According to r²SCAN with HSE06 band edges, IrGe on diamond(111) (remark: this method failed its lab check) has an electron barrier of 4.68 eV and a hole barrier of 0.61 eV.
At the r²SCAN with HSE06 band edges level, W on 6H-SiC(000-1) (remark: this method failed its lab check) shows an electron barrier of 1.10 eV and a hole barrier of 1.81 eV. In experiments on W on SiC (6H), the Schottky barrier for electrons is 0.84 eV (445 K, n-type) and the Schottky barrier for holes is 1.67 eV (473 K, p-type).
According to r²SCAN with HSE06 band edges, the ScSb/Ge (111) metal-semiconductor junction (remark: this method failed its lab check) has an electron barrier of -0.06 eV and a hole barrier of 0.71 eV.
At the r²SCAN+rVV10 with HSE06 band edges level, P42/n Hf3Ge(110) on P63/mmc WS2(0001) (remark: this method failed a lab check: a barrier's change between two metals on one substrate) shows an electron barrier of 0.60 eV and a hole barrier of 0.90 eV.
According to r²SCAN with HSE06 band edges, the PdSn4/3C-SiC (110) metal-semiconductor junction (remark: this method failed its lab check) has an electron barrier of 0.63 eV and a hole barrier of 1.59 eV.
At the r²SCAN+rVV10 with HSE06 band edges level, P63/mmc Ho(0001) on Fm-3m SrSe(100) (remark: this method failed a lab check: a barrier's change between two metals on one substrate; 4f levels left out) shows an electron barrier of 0.14 eV and a hole barrier of 2.80 eV.
At the r²SCAN+rVV10 with HSE06 band edges level, P-3m1 ZrTe2(0001) on Pnma TlF3(101) (remark: this method failed a lab check: a barrier's change between two metals on one substrate) shows an electron barrier of -0.24 eV and a hole barrier of 3.48 eV.
According to r²SCAN+rVV10 with HSE06 band edges, single-layer PtSe2 on a Pd (100) electrode (remark: this method failed a lab check: a barrier's change between two contacts, against spectra) has an electron barrier of 1.111 eV and a hole barrier of 0.63 eV.
According to r²SCAN with HSE06 band edges, the RhSi/Si (111) metal-semiconductor junction, with As segregated at the interface (remark: this method failed its lab check) has an electron barrier of 0.22 eV and a hole barrier of 0.90 eV.
According to r²SCAN with HSE06 band edges, the YIr2/c-BN (001) metal-semiconductor junction (remark: this method failed its lab check) has an electron barrier of 4.14 eV and a hole barrier of 1.65 eV.
At the r²SCAN+rVV10 with HSE06 band edges level, a film of TaN (10-11) (P-62m) on SrMoO4 (001) (I41/a) (remark: this method failed a lab check: a barrier's change between two metals on one substrate) shows an electron barrier of 0.81 eV and a hole barrier of 4.37 eV.
According to DFT-HSE06, As substituting for Si at the NiSi2(001)/Si(001) interface (areal density 1.69 × 10¹⁴ cm⁻²) (remark: the Fermi level reaches a band edge; an idealized interface; the same calculation in r2SCAN failed its lab check) has an electron barrier of -0.04 eV and a hole barrier of 1.19 eV.
According to r²SCAN+rVV10 with HSE06 band edges, a film of Pm (0001) (P63/mmc) on Ba2Bi2O5 (100) (P21/c) (remark: this method failed a lab check: a barrier's change between two metals on one substrate; 4f levels left out) has an electron barrier of 0.51 eV and a hole barrier of 2.22 eV.
At the r²SCAN with hybrid band edges level, an InSb channel with an amorphous Nb2O5 dielectric (remark: a learned potential made the glass; this method failed its lab check) shows an electron barrier of 1.761 eV and a hole barrier of 3.491 eV.
At the r²SCAN with HSE06 band edges level, LaSe on β-Ga2O3(001) (remark: this method failed its lab check) shows an electron barrier of 0.13 eV and a hole barrier of 4.05 eV.
According to r²SCAN with HSE06 band edges, the α-FeSi2/Si (001) metal-semiconductor junction, with As segregated at the interface (remark: this method failed its lab check) has an electron barrier of 0.49 eV and a hole barrier of 0.63 eV.